DFT results

| crystal | space group | functional | plasma energy ħω_p [eV] | root-mean-square Fermi velocity [×10⁵ m/s] | ρ_0λ product [×10⁻¹⁶ Ω m²] |
|---|---|---|---|---|---|
| ZnPd2Hf | Fm-3m | r²SCAN | 5.73 | 6.36 | 9.80 |